DFT results

Crystal; Symmetry; Functional; Result
Ti2NiOsSb2; No. 122; r2SCAN shifted to the HSE06 gap; "no(589 nm) 5.47; refractive index along the c axis at 589 nm 5.59"
Sc2Co2Ga3; No. 12; r2SCAN meta-GGA; "elastic constant C44 98.3 GPa; elastic constant C55 67.5 GPa; elastic constant C66 41.4 GPa; elastic constant C15 3.4 GPa; elastic constant C25 -2.2 GPa; elastic constant C35 27.4 GPa"